Computed values

Formula  Case  Method  Remark  Shortest bond from adsorbate N to surface Zn [Å]  Shortest bond from adsorbate N to surface O [Å]
atomic N adsorbed on hydroxylated wurtzite ZnO(0001), with 5.6 bridging OH per nm²  coverage 0.92 per nm²  r²SCAN+rVV10  the slab has an unscreened polarization field; a bond of the surface opens  2.02  1.39